Computed values

With r2SCAN+D3(BJ), we obtain for SbAsTe3 (Pnma) a unit cell dimension a of 10.24 Å, a b-axis lattice constant of 4.131 Å and a lattice constant c of 14.87 Å.

With r2SCAN meta-GGA, we obtain for Co3PdNi2 (P-6m2) a unit cell dimension a of 2.545 Å and a lattice constant c of 12.29 Å.

Calculations on Sc3Ru3BP2 (P-62m) with r2SCAN meta-GGA yield a unit cell dimension a of 6.565 Å, a lattice constant c of 3.402 Å, a calculated density of 6.681 g cm⁻³, a mean distance to the closest neighbouring atom of 2.455 Å and a minimum nearest-neighbour distance of 2.312 Å.

Calculations on lead on the indium site in a sheet of InGaTe2 (1 in 9) with r2SCAN meta-GGA yield a unit cell dimension a of 4.219 Å, a distance between the outermost atomic planes of 5.499 Å, an average distance from the dopant site to its 4 nearest neighbors of 2.952 Å and a ΔA_atom/A_atom of 0.468 %.

Calculations on Cd substituting for Ti (next to 10 Pd and 4 Ti) in Ti3Pd5 (P4/mmm) (1 in 12) with r2SCAN meta-GGA yield a unit cell dimension a of 3.286 Å, a lattice constant c of 11.46 Å, an average distance from the dopant site to its 14 nearest neighbors of 2.960 Å and a ΔV_atom/V_atom of 0.740 %.

Calculations on Mo substituting for W (site 1 of 2) in Mn3WO6 (R-3) (1 in 4) with r2SCAN meta-GGA (remark: not the ground state) yield a unit cell dimension a of 8.857 Å, a lattice constant c of 10.41 Å, an average distance from the dopant site to its 6 nearest neighbors of 1.939 Å and a ΔV_atom/V_atom of -0.539 %.

With HSE06 hybrid DFT, we obtain for palladium on the tin site in cassiterite (SnO2) (25% Pd) a unit cell dimension a of 4.687 Å, a lattice constant c of 3.172 Å, an average distance from the dopant site to its 6 nearest neighbors of 1.998 Å and a ΔV_atom/V_atom of -3.333 %.

Calculations on Fe2Pt3 (Fdd2) with r2SCAN meta-GGA yield a unit cell dimension a of 9.357 Å, a b-axis lattice constant of 13.03 Å, a lattice constant c of 4.748 Å, a calculated density of 15.99 g cm⁻³, a mean distance to the closest neighbouring atom of 2.568 Å and a minimum nearest-neighbour distance of 2.561 Å.